| Crystal | Space group | Method | Remark | Result |
|---|---|---|---|---|
| BaNb2O6 | C2/m | GGA-PBEsol | doubtful | direction-averaged hole mass mh (harmonic mean) 1.331 mₑ |
| NaGaP2Se3S3 | P1, No. 1 | rev-vdW-DF2 | - | direction-averaged hole mass mh (harmonic mean) 1.165 mₑ |
| chalcopyrite NaPN2 | - | DFT-LDA | doubtful | direction-averaged hole mass mh (harmonic mean) 1.494 mₑ |
| Al4As2PSb | I-4, No. 82 | GGA-PBEsol | - | direction-averaged hole mass mh (harmonic mean) 0.247 mₑ; shear modulus (VRH average) 37.61 GPa; Young's modulus (Voigt–Reuss–Hill average) 95.67 GPa; C11 104.4 GPa; C12 52.65 GPa |